[r2SCAN+rVV10] tetragonal polymorph of ZrO2 (P42/nmc) with cerium replacing 12.5% of the host cations, clamped to the polar phase's (001) plane at -2% biaxial strain, in its own lowest orientation, one quasi-random Zr28Ce4O64 cell: density (ρ) = 6.282 g cm⁻³, effective frequency of the polar lattice vibrations = 224 cm^-1
[PBE0-D3(BJ)/SMD//B3LYP-D4] aqueous cleavage of the B-O bond of B(OH)2-OSi(OH)3 (a cluster model of borosilicate glass) by water (helped by acetic acid), 3 further explicit waters, etchant at 1 mol/L, associative path (remark: this method missed its lab check): free energy of the pre-reaction complex with respect to the isolated reactants at 25 °C = 3.3 kJ mol⁻¹, ΔG‡(TS1) vs. separated reactants (B–O formation, 25 °C) = 41.4 kJ mol⁻¹, free-energy difference at 25 °C (first intermediate, an adduct, minus separated reactants) = 23.5 kJ mol⁻¹, G_rel of intermediate 2 (adduct, 25 °C, reference: reactants at infinite separation) = 41.5 kJ mol⁻¹, Gibbs energy ΔG of the B–O bond-breaking transition state TS3 at 25 °C referenced to infinitely separated reactants = 43.6 kJ mol⁻¹, free energy of the product complex with respect to the isolated reactants at 25 °C = 6.8 kJ mol⁻¹
[rev-vdW-DF2] the reaction NH3* + I* → NH2* + HI* on Si-terminated ZrSi2(021) (axes c < a < b) (remark: not checked against measurements): Δ_rE for separately adsorbed species = 0.88 eV
[B3LYP-D4/C-PCM with 12 explicit outer waters] [Pb(HO2)(OH)(H2O)2] species in an aqueous medium, seesaw, singlet, ligand bound by 1 O, protonated at O; ligand, in any protonation state: peroxide: d_av(Pb–O_ligand) = 2.368 Å, average Pb–OH bond length = 2.304 Å, average Pb–OH₂ bond length = 2.635 Å, number of solute–H···OH₂ hydrogen bonds to the outer waters = 5, H-bond count with outer waters (solute as acceptor) = 7